Simulation summary

## MgGe3S2Se2 (R-3m)
r2SCAN results
formation energy: -0.49 eV/atom

## BiSb3S4Br4 (P1)
r2SCAN+D3(BJ) results
volume: 27.4 Å³/atom

## cesium thallium gallium selenide (Cs2TlGaSe6) (Cm)
PBEsol results
shear modulus (Hill average): 6.34 GPa
Young's modulus (Hill average): 16.84 GPa
Poisson's ratio (Hill average): 0.329
longitudinal speed of sound in a polycrystal: 2.183 km/s
transverse speed of sound in a polycrystal: 1.101 km/s
elastic Debye temperature: 115.5 K

## Ca2N2F (C2/c), +1% biaxial strain in the (001) plane
HSE06 results
volume: 15.0 Å³/atom

## Tl2MnSnTe4 (I-42m)
PBEsol+U results
magnetic moment: 0.00 μB/atom

## indium aluminum nitride (In5AlN6) (Pmm2)
r2SCAN results
density: 6.485 g/cm³
mean distance to the nearest neighbour: 2.069 Å
lattice constant a: 3.446 Å
lattice constant b: 10.43 Å
lattice constant c: 4.881 Å
mean distance from the N site to its 4 nearest neighbours: 2.121 Å

## Au2HfCl2Br4 (C2/m)
r2SCAN results
remark: doubtful: two programs disagree under PBEsol
mean distance to the nearest neighbour: 2.420 Å
lattice constant a: 10.79 Å
lattice constant c: 7.398 Å

## AuInSn intermetallic (Ima2)
PET-OMat-S (machine-learned potential) results
volume: 23.8 Å³/atom

## LaScZn4 intermetallic (P6/mmm)
LDA results
theoretical band gap: 0.00 eV

## CaZr2TeO8 (Cmmm), -3% biaxial strain in the (001) plane
r2SCAN results
energy relative to the unstrained cell: 24.16 meV/atom
mean in-plane stress, positive in tension: -10.34 GPa

## CdY2Ag intermetallic (P4/mmm), +2.4% biaxial strain in the (001) plane
WC results
volume: 24.3 Å³/atom

## niobium gold carbide (Nb2AuC) (R-3m)
RPA@r2SCAN results
formation energy: -0.45 eV/atom